Simulation summary

LaRhAuSn2 (P4/nmm); r2SCAN; interband contribution to ε2 at 0.5 eV: 53; interband contribution to ε2 at 0.75 eV: 36; interband contribution to ε2 at 1 eV: 29; interband contribution to ε2 at 1.25 eV: 19; interband contribution to ε2 at 1.5 eV: 16; interband contribution to ε2 at 2 eV: 13
HfAgZn (P-6m2); r2SCAN; interband contribution to ε2 at 0.5 eV: 54; interband contribution to ε2 at 0.75 eV: 34; interband contribution to ε2 at 1 eV: 25; interband contribution to ε2 at 1.25 eV: 28; interband contribution to ε2 at 1.5 eV: 27; interband contribution to ε2 at 2 eV: 22
La2PtGa (P21/m); r2SCAN; interband contribution to ε2 at 3 eV: 7.7; interband contribution to ε2 at 5 eV: 8.0
Ag3Zn2Al3 (P-1); r2SCAN; interband contribution to ε2 at 3 eV: 11; interband contribution to ε2 at 5 eV: 3.1
Sc2GeTe (R3m); r2SCAN; interband contribution to ε2 at 0.5 eV: 0.09; interband contribution to ε2 at 0.75 eV: 9.8; interband contribution to ε2 at 1 eV: 16; interband contribution to ε2 at 1.25 eV: 17; interband contribution to ε2 at 1.5 eV: 18; interband contribution to ε2 at 2 eV: 11
Ca2Ni4Ge3Sb (P-4m2); r2SCAN; interband contribution to ε2 at 0.5 eV: 34; interband contribution to ε2 at 0.75 eV: 55; interband contribution to ε2 at 1 eV: 41; interband contribution to ε2 at 1.25 eV: 29; interband contribution to ε2 at 1.5 eV: 15; interband contribution to ε2 at 2 eV: 10
Y5CSe4 (I4/m); r2SCAN; interband contribution to ε2 at 0.5 eV: 14; interband contribution to ε2 at 0.75 eV: 6.0; interband contribution to ε2 at 1 eV: 4.3; interband contribution to ε2 at 1.25 eV: 3.3; interband contribution to ε2 at 1.5 eV: 2.8; interband contribution to ε2 at 2 eV: 2.2
YMg2Ga2 (I4/mmm); r2SCAN; interband contribution to ε2 at 0.5 eV: 58; interband contribution to ε2 at 0.75 eV: 50; interband contribution to ε2 at 1 eV: 35; interband contribution to ε2 at 1.25 eV: 34; interband contribution to ε2 at 1.5 eV: 32; interband contribution to ε2 at 2 eV: 17
IrPd2Al4 (Cmmm); r2SCAN; interband contribution to ε2 at 0.5 eV: 56; interband contribution to ε2 at 0.75 eV: 35; interband contribution to ε2 at 1 eV: 23; interband contribution to ε2 at 1.25 eV: 19; interband contribution to ε2 at 1.5 eV: 15; interband contribution to ε2 at 2 eV: 14
LaPd2Si (Cmcm); r2SCAN; interband contribution to ε2 at 0.5 eV: 44; interband contribution to ε2 at 0.75 eV: 39; interband contribution to ε2 at 1 eV: 32; interband contribution to ε2 at 1.25 eV: 24; interband contribution to ε2 at 1.5 eV: 16; interband contribution to ε2 at 2 eV: 12
Ni2Te3Se (C2/m); r2SCAN+rVV10; interband contribution to ε2 at 3 eV: 8.0; interband contribution to ε2 at 5 eV: 4.4
NbRh4In3 (I4/mmm); r2SCAN; interband contribution to ε2 at 3 eV: 22; interband contribution to ε2 at 5 eV: 7.8
LaMg2In2 (P4/nmm); r2SCAN; interband contribution to ε2 at 3 eV: 14; interband contribution to ε2 at 5 eV: 4.9
FePt2Cu (I4/mmm); r2SCAN; interband contribution to ε2 at 0.5 eV: 15; interband contribution to ε2 at 0.75 eV: 15; interband contribution to ε2 at 1 eV: 28; interband contribution to ε2 at 1.25 eV: 29; interband contribution to ε2 at 1.5 eV: 27; interband contribution to ε2 at 2 eV: 34
Sc2CuAu (Fm-3m); r2SCAN; interband contribution to ε2 at 3 eV: 8.2; interband contribution to ε2 at 5 eV: 8.1
Sc4Pt5Ag (P4/mmm); r2SCAN; interband contribution to ε2 at 0.5 eV: 37; interband contribution to ε2 at 0.75 eV: 32; interband contribution to ε2 at 1 eV: 27; interband contribution to ε2 at 1.25 eV: 18; interband contribution to ε2 at 1.5 eV: 13; interband contribution to ε2 at 2 eV: 11